compound & space group & functional & remark & result \\
\hline
La10NiSb5 & Pmc21 & r²SCAN+rVV10 & - & DOS at the Fermi level (SOC included) 0.89 per eV per atom \\
Ca$_{2}$SnGe$_{2}$ & P4/mbm & r2SCAN & - & unscreened plasma frequency 4.06 eV; square root of the mean-square Fermi velocity 6.29 ×10⁵ m/s; λ × ρ$_{0}$ 20.2 ×10⁻¹⁶ Ω m²; min. plasma freq. 3.31 eV; maximum plasma energy ħω_p 4.38 eV; product of bulk resistivity and mean free path (ρ$_{0λ}$) along the optimal axis 18.2 ×10⁻¹⁶ Ω m² \\
Tl4GeSiSe6 & P1 & r²SCAN+SOC & - & spin splitting of the valence band 5 meV; CB spin splitting 33 meV \\
AgSb$_{5}$O$_{13}$ & Cmcm & HSE06 & - & computed E$_{gap}$ 2.14 eV \\
La$_{2}$Fe$_{2}$Al & P4/mbm & r2SCAN & - & ε$_{2}$ at 0.5 eV excluding the intraband (Drude) term 72; ε$_{2}$ at 0.75 eV excluding the intraband (Drude) term 47; ε$_{2}$ at 1 eV excluding the intraband (Drude) term 40; ε$_{2}$ at 1.25 eV excluding the intraband (Drude) term 33; ε$_{2}$ at 1.5 eV excluding the intraband (Drude) term 31; ε$_{2}$ at 2 eV excluding the intraband (Drude) term 22 \\
Pd$_{6}$GeSb & P4/mmm & r2SCAN & - & DOS at the Fermi level (SOC included) 0.40 per eV per atom \\
SrPdPtBi$_{2}$ & P2$_{1}$/m & r²SCAN+rVV10 & - & mean Sr Bader volume 20.2 Å^3; mean Pd Bader volume 24.4 Å^3; mean Pt Bader volume 25.5 Å^3; mean Bi Bader volume 27.8 Å^3 \\
Li$_{2}$ZnSe$_{2}$ & P3m1 & r²SCAN+rVV10 & - & average Bader charge of Li 0.89 e; average Bader charge of Zn 0.76 e; average Bader charge of Se -1.27 e \\
BaAg2IrF8 & P2/m & r2SCAN & - & volumetric mass density 6.16 g/cc \\
C$_{8}$H$_{8}$Ag$_{2}$N$_{6}$O$_{11}$Zn & P$\bar{1}$ & HSE06 & - & computed smallest direct band-gap energy E$_{g}$,dir 3.85 eV; computed E$_{gap}$ with SO coupling 3.78 eV \\
Ti$_{4}$NbRu$_{3}$ & Pmmm & r2SCAN & - & mean Ti Bader volume 9.8 Å^3; mean Nb Bader volume 18.9 Å^3; mean Ru Bader volume 20.7 Å^3 \\
La$_{2}$TmInO$_{6}$ & P2$_{1}$/c & HSE06 & 4f levels left out & computed E$_{gap}$ 5.65 eV \\
Zn$_{4}$B$_{2}$S$_{6}$O$_{25}$ & P$\bar{3}$ & r2SCAN & - & bulk modulus 67 GPa \\
Rh$_{2}$CoSn & I4/mmm & r2SCAN & - & average interband contribution to Im(ε) in the 800–2500 nm range 20 \\
SrAuGa & P$\bar{6}$m2 & r2SCAN & metallic, and in good metals electrons carry most of the heat & Pugh's ratio B/G 2.38; compressional wave velocity 3.27 km/s; S-wave velocity V$_{S}$ 1.70 km/s; mean acoustic wave velocity 1.90 km/s; Debye temperature T$_{D}$ 193 K; minimum lattice thermal conductivity 0.43 W/m·K \\
Ca$_{2}$CdSnCl$_{8}$ & P2/m & r²SCAN+rVV10 & - & electric field gradient V$_{zz}$ at Sn 2.77 ×10²¹ V/m²; EFG asymmetry parameter η at the Sn site 0.60 \\